First-principles data

We ran HSE12s on Fe substituting for Ir (site 1 of 3) in Ir5Al in Cmmm (1 in 30) and found that its DOS near EF (about ±0.4 eV) is 0.606 states/eV per atom, its spin polarization near EF is 2.02 %, its total spin moment ms of the cell is 3.954 Bohr magnetons and its largest on-site spin moment is 3.837 Bohr magnetons.
When ScRe2 in P6_3/mmc, hexagonal is calculated with HSE06 hybrid DFT, the DOS near EF (about ±0.4 eV) is 0.494 states/eV per atom.
We ran r2SCAN meta-GGA on Ta5Mo3 in Pmm2, orthorhombic and found that its DOS near EF (about ±0.4 eV) is 0.867 states/eV per atom.
When As replacing Si in CaRh2GaSi in I4mm, tetragonal (1 in 5) is calculated with GGA-PBEsol, the DOS near EF (about ±0.4 eV) is 0.388 states/eV per atom.
When Al replacing Si (next to 5 Ni and 4 Pt) in PtNi3Si2 in P4mm, tetragonal (1 in 8) is calculated with DFT-LDA, the DOS near EF (about ±0.4 eV) is 0.226 states/eV per atom.
When Ni replacing Ir in TiIrAu in C2/m, monoclinic (1 in 12) is calculated with r2SCAN+rVV10, the DOS near EF (about ±0.4 eV) is 0.554 states/eV per atom.
We ran mBEEF on a neutral Ga antisite on the Si site in RuCoGaSi in F-43m, cubic (32-atom cell) and found that its DOS near EF (about ±0.4 eV) is 0.373 states/eV per atom.
We ran r2SCAN meta-GGA on a neutral Cr vacancy in La2Cr2CSi2 in I4/mmm (35-atom cell) and found that its DOS near EF (about ±0.4 eV) is 0.618 states/eV per atom.